Calculated properties

r2SCAN+rVV10+SOC run on ZrAuBr₆ (P1̄) finished: V/N = 29.2 Å³ per atom
PBEsol run on GaAl₂N₃ (Immm) finished: θ_D from the mean sound velocity = 968.0 K
HISS run on CsFeF₆ (R3̄m) (remark: without LO-TO splitting) finished: top zone-centre optical mode = 705 1/cm
r2SCAN+D3(BJ)-ATM run on Cs₂PdH₄ (P4₂/mnm), uniaxial strain ∥ [001]: +3.6% finished: energy relative to the unstrained structure = 1.181 meV/atom, axial stress under uniaxial loading (tensile positive) = 0.449 GPa
PBEsol run on MgLaGe2 (P4/mmm) finished: bulk elastic modulus = 65 GPa
r2SCAN run on BaHfBi₂ (R3̄m) finished: ρ = 8.892 g/cc, mean NN distance = 3.151 Å, unit-cell edge length a = 4.457 Å, cell parameter along the c axis = 23.90 Å, ⟨d⟩ from the Bi site to its 3 NNs = 3.033 Å
optB88-vdW run on Pt₇Ni (Fm3̄m), (001) in-plane biaxial strain of -1% finished: DOS near E_F (about ±0.2 eV) = 1.718 states/eV per atom, near-E_F spin polarization = -24.21 %, largest local magnetic moment (spin contribution) = 0.847 μ_B
HISS run on TaNb₂As₅ (Cmc2₁) finished: calculated E_gap = 0.00 eV
r2SCAN run on monoclinic Ga₂O₃ finished: min. O–1NN distance = 1.839 Å, first-shell O bond distance (max.) = 2.077 Å
rev-vdW-DF2 run on WAlS₄ (C2/m) finished: DOS near E_F (about ±0.4 eV) = 0.180 states/eV per atom
PBEsol run on Ga₃AlP₂As₂ (Cmm2) finished: Hill shear modulus = 46.32 GPa, VRH Young's modulus = 115.8 GPa, Poisson's ratio (Voigt–Reuss–Hill average) = 0.250, Vickers hardness (empirical model) = 6.995 GPa, speed of sound (longitudinal, polycrystalline) = 5.662 km s⁻¹
PET-OMat-S (machine-learned potential) run on Mg₃AuCu₂ (P3̄m1) finished: bulk elastic modulus = 70 GPa